Simulation summary

* tetragonal VCu3 in I4/mmm, lattice fixed to that of VNi3: DFT-r2SCAN magnetic moment 0.5 μB per atom
* MnIr2 in Cmmm: PBEsol+SOC magnetic moment 0.8 μB per atom
* L12 NiPt3 in Pm-3m: DFT-PBEsol (remark: doubtful) magnetic moment 0.3 μB per atom
* rhombohedral FrFeF6 in R-3m: DFT (LDA) magnetic moment 0.4 μB per atom
* triclinic nickel tungsten oxide in P-1: AM05 (remark: not the ground state) magnetic moment 0.3 μB per atom
* Fe3GaSi2 in P6/mmm, +1.6% biaxial strain in the (0001) plane, other dimensions held: TM magnetic moment 0.0 μB per atom
* orthorhombic Re2FeSn3 in Cmmm, lattice fixed to that of Mn2FeSn3: DFT-r2SCAN magnetic moment 0.5 μB per atom
* monoclinic NbV3Au4Al4 in C2/m: DFT-PBEsol (remark: not the ground state) magnetic moment 0.4 μB per atom
* monoclinic HfZrCrN3 in C2: r²SCAN+rVV10 magnetic moment 0.4 μB per atom
* Cu2NiZrO4 in P2/m: DFT-r2SCAN magnetic moment 0.2 μB per atom
* Nb2VAu9 in P-3m1: PBEsol+SOC (remark: doubtful: a missing or small moment may come from starting with too little spin, or none) magnetic moment 0.2 μB per atom
* tetragonal Pd2CoAu in P4/mmm: PBEsol+SOC magnetic moment 0.6 μB per atom